Computed values

Q: What does DFT-r2SCAN give for an Ar_{i} center in Al2 Pt1 (Fm-3m, #225) (most stable configuration, Ar on the site of a displaced Pt atom, 8 Al and 1 Pt neighboring Ar, host Pt left off lattice positions)?
A: The Bader charge of Ar is -0.20 e and the Bader volume of Ar is 22.2 Å³.

Q: What does DFT-r2SCAN give for argon trapped by the silicon vacancy in Ru1 Si1 (Pm-3m, #221) (Ar with 8 Ru and 6 Si neighbors)?
A: The Bader charge of Ar is -0.20 e and the Bader volume of Ar is 12.7 Å³.